Calculated properties

Hf6CoP2 (#157) | HSE06 | electronic DOS in a window of about ±0.4 eV centered on the Fermi energy 0.468 states/eV per atom
anticotunnite magnesium silicide, silicon-site arsenic (As_Si), 1/16 substitution | HSE06 | electronic DOS in a window of about ±0.4 eV centered on the Fermi energy 0.123 states/eV per atom
rhombohedral antimony (#166) | LDA (remark: doubtful) | electronic DOS in a window of about ±0.4 eV centered on the Fermi energy 0.177 states/eV per atom
LaAu6Si2 (#123) | HSE06 | electronic DOS in a window of about ±0.4 eV centered on the Fermi energy 0.318 states/eV per atom
Zr2S3 (#163), zirconium-site tantalum (Ta_Zr) (site 2 of 3), 1/16 substitution | GAM | electronic DOS in a window of about ±0.4 eV centered on the Fermi energy 0.473 states/eV per atom
Pd7ZnSb2As2 (C2/m), Al substituting for Zn, 1 in 4 | HSE12s | electronic DOS in a window of about ±0.4 eV centered on the Fermi energy 0.323 states/eV per atom
Mg3Rh3Ge (#166) | optB88-vdW | electronic DOS in a window of about ±0.4 eV centered on the Fermi energy 0.227 states/eV per atom
RhCu2In (#123), indium-site mercury (Hg_In), 1/8 substitution | vdW-DF-cx | electronic DOS in a window of about ±0.4 eV centered on the Fermi energy 0.302 states/eV per atom
ordered Hf0.6Zr0.4Se1.2Te0.8 (#156) | optB88-vdW | electronic DOS in a window of about ±0.4 eV centered on the Fermi energy 0.233 states/eV per atom
A15 Mo3Al (#223), molybdenum-site zinc (Zn_Mo), 1/24 substitution | HSE06 | electronic DOS in a window of about ±0.4 eV centered on the Fermi energy 0.394 states/eV per atom
YRh2PtB (#10), yttrium-site lanthanum (La_Y), 1/6 substitution | HSE06 | electronic DOS in a window of about ±0.4 eV centered on the Fermi energy 0.069 states/eV per atom
Ba2Pt6GaGe (#166) | PBEsol | electronic DOS in a window of about ±0.4 eV centered on the Fermi energy 0.385 states/eV per atom
Sr5PtAg2 (#2), platinum-site cobalt (Co_Pt), 1/4 substitution | PBEsol | electronic DOS in a window of about ±0.4 eV centered on the Fermi energy 0.695 states/eV per atom
Mg2HfGa5 (#12) | r²SCAN+SOC (remark: doubtful) | electronic DOS in a window of about ±0.4 eV centered on the Fermi energy 0.336 states/eV per atom
Ta6Cr5Mn (#71) | r²SCAN+rVV10 | electronic DOS in a window of about ±0.4 eV centered on the Fermi energy 0.928 states/eV per atom
Ti3AlB4 (Pmmm) | LDA | electronic DOS in a window of about ±0.4 eV centered on the Fermi energy 0.448 states/eV per atom
Sc2SnAs (R-3m), Lu substituting for Sc, 1 in 14 | r²SCAN+SOC | electronic DOS in a window of about ±0.4 eV centered on the Fermi energy 0.354 states/eV per atom
In2AlN2P (#6) | r²SCAN+SOC | electronic DOS in a window of about ±0.4 eV centered on the Fermi energy 0.047 states/eV per atom
Ca2Zn2In (#127) | PBEsol | electronic DOS in a window of about ±0.4 eV centered on the Fermi energy 0.582 states/eV per atom
LaYSc6 (#187), neutral vacancy on the scandium sublattice (V_Sc) (site 2 of 2), 24 atoms per supercell | r2SCAN | electronic DOS in a window of about ±0.4 eV centered on the Fermi energy 1.566 states/eV per atom
Ca4AgAuCu8As6 (I-42m) | r2SCAN | electronic DOS in a window of about ±0.4 eV centered on the Fermi energy 0.281 states/eV per atom | excess enthalpy over a mechanical mixture of P-4m2 Ca2AgCu4As3 and P-4m2 Ca2AuCu4As3 -0.427 meV/atom
Pd3Ag7 (#2), silver-site cadmium (Cd_Ag) (site 3 of 4), 1/21 substitution | HISS | electronic DOS in a window of about ±0.4 eV centered on the Fermi energy 0.212 states/eV per atom
1T-platinum diselenide (#164), platinum-site germanium (Ge_Pt), 1/9 substitution | HISS | electronic DOS in a window of about ±0.4 eV centered on the Fermi energy 0.035 states/eV per atom
Sr2IrPt3Ga4 (P-4m2), neutral Ga-on-Pt antisite (4-fold site), 30-atom cell | r2SCAN | electronic DOS in a window of about ±0.4 eV centered on the Fermi energy 0.443 states/eV per atom